Calculated properties

zircon-type YAsO$_4$ (space group I4$_1$/amd) / r²SCAN / net magnetic moment μ: 0.0 Bohr magnetons per atom